First-principles data

According to PET-OMat-S (machine-learned potential), Lu2BiAsO8 (C2) (+2.4% biaxial strain in the (001) plane) (remark: doubtful: the cells may differ in a second way, such as a distortion that only some of them made, so their differences needn't come from the stated change) has an energy relative to the unstrained structure of 5.459 meV atom⁻¹ and an avg. in-plane stress (+ = tension) of 3.483 GPa.

According to DFT (LDA), K2TlCl3 (Immm) (+1% biaxial strain in the (100) plane) has an energy relative to the unstrained structure of 0.752 meV atom⁻¹ and an avg. in-plane stress (+ = tension) of 0.407 GPa.